Simulation summary

AlB2-type tantalum diboride (P6/mmm), antimony atom occupying a tantalum lattice site (SbTa), 12.5% Sb-doped by vdW-DF-cx -> DOS near EF (about ±0.4 eV) 0.331 states/eV per atom
orthorhombic MoTiW2Se8 (Pmm2) by rVV10 -> DOS near EF (about ±0.4 eV) 0.375 states/eV per atom
tetragonal RuOs3Ta12 (I4/mmm) by r2SCAN -> DOS near EF (about ±0.4 eV) 0.454 states/eV per atom, mixing energy relative to Ta3Ru and Ta3Os in the P4/mmm structure -0.988 meV/atom
NiSi (Pmmn), Zn substituting for Si, 1 in 16 by AM05 -> DOS near EF (about ±0.4 eV) 0.239 states/eV per atom
orthorhombic W13NbTa2 (Amm2) by LDA -> DOS near EF (about ±0.4 eV) 0.424 states/eV per atom
tetragonal Sn2Rh (I4/mcm), silicon atom occupying a rhodium lattice site (SiRh), 1 of 8 replaced by HSE06 -> DOS near EF (about ±0.4 eV) 0.338 states/eV per atom
tetragonal NiRb2F5 (P4/mmm), barium atom occupying a rubidium lattice site (BaRb), 1 of 8 replaced by PBEsol (remark: doubtful: the moment doesn't fit the electron count, so bands are partly filled on this k-mesh) -> DOS near EF (about ±0.4 eV) 0.297 states/eV per atom, spin polarization near EF 47.67 %, total spin magnetic moment of the cell 1.512 μB, highest spin magnetic moment among all atomic sites 0.305 μB
isoferroplatinum (Pt3Fe), scandium atom occupying a platinum lattice site (ScPt), 16.7% Sc-doped by r2SCAN+SOC (remark: not the ground state) -> DOS near EF (about ±0.4 eV) 0.607 states/eV per atom, total spin magnetic moment of the cell 7.428 μB, highest spin magnetic moment among all atomic sites 3.237 μB, maximum magnitude of the site-projected orbital moment 0.091 μB
rhombohedral Al8Ca3Ba (R3m) by r2SCAN+SOC -> DOS near EF (about ±0.4 eV) 0.476 states/eV per atom
L12 titanium trialuminide by MS2 -> DOS near EF (about ±0.4 eV) 0.538 states/eV per atom
rhombohedral Nb2Zr2C3 (R-3m), neutral vacancy on the zirconium sublattice (VZr), 28-atom supercell by r2SCAN -> DOS near EF (about ±0.4 eV) 0.455 states/eV per atom
HfZr2Ta3N6 (P3m1), Na substituting for Ta (site 1 of 3), 1 in 12 by r2SCAN+SOC -> DOS near EF (about ±0.4 eV) 0.255 states/eV per atom
RuCo5Cu2 (P-6m2), Mn substituting for Co (site 2 of 3), 20% Mn by LDA (remark: doubtful) -> DOS near EF (about ±0.4 eV) 1.250 states/eV per atom, spin polarization near EF -12.51 %, total spin magnetic moment of the cell 4.098 μB, highest spin magnetic moment among all atomic sites 1.415 μB
Sc4BBr3Cl2 (P-1), Se substituting for Br (site 1 of 2), 1 in 9 by LDA -> DOS near EF (about ±0.4 eV) 0.400 states/eV per atom
orthorhombic tin monosulfide (Amm2) by LDA -> DOS near EF (about ±0.4 eV) 0.068 states/eV per atom
hexagonal Zn3RhIr2Y3 (P-62m), palladium atom occupying an iridium lattice site (PdIr), 8.33% Pd-doped by PBEsol -> DOS near EF (about ±0.4 eV) 0.499 states/eV per atom
cubic PtCoSi (F-43m) by PBEsol -> DOS near EF (about ±0.4 eV) 0.630 states/eV per atom
monoclinic NbTiZrN3 (C2/c), neutral zirconium on the niobium site (ZrNb), 36-atom supercell by HSE06 -> DOS near EF (about ±0.4 eV) 0.318 states/eV per atom
orthorhombic Al2CuPtRu2 (Cmmm), neutral vacancy on the aluminum sublattice (VAl), 24-atom supercell by rev-vdW-DF2 -> DOS near EF (about ±0.4 eV) 0.935 states/eV per atom
tetragonal Bi8Ni3Ca4 (P-4m2) by BEEF-vdW -> DOS near EF (about ±0.4 eV) 0.675 states/eV per atom
tetragonal Ir5TiMg2B2 (P4/mbm), nitrogen atom occupying a boron lattice site (NB), 1 of 8 replaced by MS-B86bl -> DOS near EF (about ±0.4 eV) 0.210 states/eV per atom
tetragonal RuHfSc4 (P4/mmm) by r2SCAN -> DOS near EF (about ±0.4 eV) 0.955 states/eV per atom
tetragonal BiPd5As (P4/mmm), neutral bismuth on the palladium site (BiPd) (11-fold site), 28-atom supercell by r2SCAN+SOC -> DOS near EF (about ±0.4 eV) 0.498 states/eV per atom
cubic ZnNiAs (F-43m), cobalt atom occupying a nickel lattice site (CoNi), 1 of 8 replaced by r2SCAN -> DOS near EF (about ±0.4 eV) 0.471 states/eV per atom